Simulation summary

ferroelectric orthorhombic HfO2, oxygen-site fluorine (F_O), O site with Hf coordination number 3 and average bond distance 2.10 Å, supercell moment 0 μB for charge +1, 1 μB for charge 0 by hybrid DFT (HSE06) (remark: one charge is never the lowest (negative U)) => ΔQ (+1/0) 2.84 amu^½ Å, largest atomic displacement between the +1 and 0 charge states 0.23 Å
alpha-quartz SiO2 (No. 154), oxygen-site arsenic (As_O), total magnetic moment 1 μB for q = +2 and 0 μB for q = +1, metastable configuration at q = +2 by hybrid DFT (HSE06) (remark: the spin is unsure; a lower state was found) => ΔQ (+2/+1) 7.10 amu^½ Å, largest atomic displacement between the +2 and +1 charge states 0.53 Å
diamond cubic Si (Fd-3m), Pt on Si's site next to interstitial Na, net spin 1 μB at charge 0 and 0 μB at charge -1 by hybrid DFT (HSE06) (remark: the spin is unsure) => ΔQ (0/-1) 1.87 amu^½ Å, largest atomic displacement between the 0 and -1 charge states 0.11 Å
beta-Si3N4, silicon-site niobium (Nb_Si), total magnetic moment 0 μB for q = -3 and 1 μB for q = -4, metastable configuration at q = -3 by HISS (remark: one charge is never the lowest (negative U); an unsure charge correction) => ΔQ (-3/-4) 1.57 amu^½ Å, largest atomic displacement between the -3 and -4 charge states 0.13 Å
4H-SiC, silicon-site calcium (Ca_Si), quasi-cubic Si site, spin moment 1 μB in charge state -1 and 0 μB in charge state -2 by HISS => ΔQ (-1/-2) 1.16 amu^½ Å, largest atomic displacement between the -1 and -2 charge states 0.10 Å
wurtzite GaN (No. 186), antisite nitrogen on the gallium sublattice (N_Ga), total magnetization (μB): 1 for q = +1, 0 for q = 0 by DFT (r2SCAN) => ΔQ (+1/0) 1.85 amu^½ Å, largest atomic displacement between the +1 and 0 charge states 0.30 Å
monoclinic InGaZnO4 (No. 10), zinc-site vacancy (V_Zn), ordered cations, spin moment of 1 μB in the -1 charge state and 0 μB in the -2 charge state by DD-r²SCAN (remark: one charge is never the lowest (negative U)) => ΔQ (-1/-2) 2.74 amu^½ Å, largest atomic displacement between the -1 and -2 charge states 0.12 Å
β-Ga2O3 (C2/m), As on O's site, on the O site with 3 Ga neighbours at a mean 1.91 Å, net spin 0 μB at charge +1 and 1 μB at charge 0, in a metastable form at charge +1 by DFT (r2SCAN) (remark: one charge is never the lowest (negative U)) => ΔQ (+1/0) 4.76 amu^½ Å, largest atomic displacement between the +1 and 0 charge states 0.68 Å
monoclinic ZrO2 (No. 14), oxygen-site vacancy (V_O), O site with Zr coordination number 3 and average bond distance 2.09 Å, supercell moment 0 μB for charge +2, 1 μB for charge +1 by DD-r²SCAN => ΔQ (+2/+1) 2.62 amu^½ Å, largest atomic displacement between the +2 and +1 charge states 0.20 Å
corundum (Al2O3), aluminum-site iron (Fe_Al), total magnetic moment 2 μB for q = +1 and 3 μB for q = 0, metastable configuration at q = 0 by DFT (r2SCAN) (remark: a lower electronic state was found) => ΔQ (+1/0) 1.25 amu^½ Å, largest atomic displacement between the +1 and 0 charge states 0.15 Å
H_i point defect near the interface of a-Al2O3 on a-InGaZn4O7, host a-InGaZn4O7, depth from interface 2: 3.9 Å, bonded neighbors: 1 O at q = +1, 1 In and 1 Zn at q = -1 by hybrid DFT (HSE06) (remark: one site in one model; one charge is only metastable; includes a wider rearrangement of the stack; its depth differs with its charge; this method missed its lab check; includes rebonding) => ΔQ (+1/0) 13.0 amu^½ Å